{"compound": "K2NaAgCl4", "space_group": "Imma", "method": "r2SCAN+rVV10", "average atomic basin volume of potassium from Bader analysis [Å³]": 20.2, "average atomic basin volume of sodium from Bader analysis [Å³]": 9.3, "average atomic basin volume of silver from Bader analysis [Å³]": 20.7, "average atomic basin volume of chlorine from Bader analysis [Å³]": 32.8}
{"compound": "SbSCl9", "space_group": "C2/m", "method": "r2SCAN+rVV10", "average atomic basin volume of antimony from Bader analysis [Å³]": 12.2, "average atomic basin volume of sulfur from Bader analysis [Å³]": 14.2, "average atomic basin volume of chlorine from Bader analysis [Å³]": 30.0}
{"compound": "Hf4NS5", "space_group": "C2/m, no. 12", "method": "DFT-r2SCAN", "average atomic basin volume of hafnium from Bader analysis [Å³]": 12.3, "average atomic basin volume of nitrogen from Bader analysis [Å³]": 13.6, "average atomic basin volume of sulfur from Bader analysis [Å³]": 24.4}
{"compound": "NaLaPd2In4", "space_group": "Amm2, no. 38", "method": "DFT-r2SCAN", "average atomic basin volume of sodium from Bader analysis [Å³]": 9.4, "average atomic basin volume of lanthanum from Bader analysis [Å³]": 23.6, "average atomic basin volume of palladium from Bader analysis [Å³]": 24.3, "average atomic basin volume of indium from Bader analysis [Å³]": 25.5}
{"compound": "RbBaBr3", "space_group": "Pnma, no. 62", "method": "r2SCAN+rVV10", "average atomic basin volume of rubidium from Bader analysis [Å³]": 28.5, "average atomic basin volume of barium from Bader analysis [Å³]": 27.8, "average atomic basin volume of bromine from Bader analysis [Å³]": 42.9}
{"compound": "Rb2HgPaCl6", "space_group": "R3, no. 146", "method": "r2SCAN+rVV10", "average atomic basin volume of rubidium from Bader analysis [Å³]": 28.9, "average atomic basin volume of mercury from Bader analysis [Å³]": 46.2, "average atomic basin volume of protactinium from Bader analysis [Å³]": 19.6, "average atomic basin volume of chlorine from Bader analysis [Å³]": 35.9}
{"compound": "Yb(SeO3)F", "space_group": "P21/c, no. 14", "method": "DFT-r2SCAN", "average atomic basin volume of ytterbium from Bader analysis [Å³]": 11.9, "average atomic basin volume of selenium from Bader analysis [Å³]": 13.4, "average atomic basin volume of oxygen from Bader analysis [Å³]": 13.6, "average atomic basin volume of fluorine from Bader analysis [Å³]": 12.5}
{"compound": "Zr3Au2Zn9", "space_group": "Immm, no. 71", "method": "DFT-r2SCAN", "average atomic basin volume of zirconium from Bader analysis [Å³]": 15.8, "average atomic basin volume of gold from Bader analysis [Å³]": 21.8, "average atomic basin volume of zinc from Bader analysis [Å³]": 15.3}
{"compound": "Ni5Pt7", "space_group": "Pm, no. 6", "method": "DFT-r2SCAN", "average atomic basin volume of nickel from Bader analysis [Å³]": 10.4, "average atomic basin volume of platinum from Bader analysis [Å³]": 16.0}
{"compound": "FrHg3F7", "space_group": "C2/m, no. 12", "method": "DFT-r2SCAN", "average atomic basin volume of francium from Bader analysis [Å³]": 34.0, "average atomic basin volume of mercury from Bader analysis [Å³]": 18.2, "average atomic basin volume of fluorine from Bader analysis [Å³]": 14.1}
{"compound": "Sr3Fe2O5", "space_group": "Cmmm", "method": "r2SCAN+U", "average atomic basin volume of strontium from Bader analysis [Å³]": 15.8, "average atomic basin volume of iron from Bader analysis [Å³]": 12.4, "average atomic basin volume of oxygen from Bader analysis [Å³]": 13.9}
{"compound": "MoTeSe", "space_group": "P-3m1, no. 164", "method": "r2SCAN+rVV10", "average atomic basin volume of molybdenum from Bader analysis [Å³]": 15.0, "average atomic basin volume of tellurium from Bader analysis [Å³]": 29.0, "average atomic basin volume of selenium from Bader analysis [Å³]": 25.3}
{"compound": "Pr2CoPtO6", "space_group": "P21/c, no. 14", "method": "r2SCAN+U", "average atomic basin volume of praseodymium from Bader analysis [Å³]": 16.4, "average atomic basin volume of cobalt from Bader analysis [Å³]": 8.7, "average atomic basin volume of platinum from Bader analysis [Å³]": 12.2, "average atomic basin volume of oxygen from Bader analysis [Å³]": 11.9}
{"compound": "FrAg5Cl6", "space_group": "C2/m", "method": "r2SCAN+rVV10", "average atomic basin volume of francium from Bader analysis [Å³]": 37.3, "average atomic basin volume of silver from Bader analysis [Å³]": 21.1, "average atomic basin volume of chlorine from Bader analysis [Å³]": 25.8}
{"compound": "Hf2TaNb5", "space_group": "I4/mmm", "method": "DFT-r2SCAN", "average atomic basin volume of hafnium from Bader analysis [Å³]": 18.0, "average atomic basin volume of tantalum from Bader analysis [Å³]": 19.2, "average atomic basin volume of niobium from Bader analysis [Å³]": 19.5}
{"compound": "YVB4", "space_group": "Pbam, no. 55", "method": "DFT-r2SCAN", "average atomic basin volume of yttrium from Bader analysis [Å³]": 12.6, "average atomic basin volume of vanadium from Bader analysis [Å³]": 9.2, "average atomic basin volume of boron from Bader analysis [Å³]": 9.6}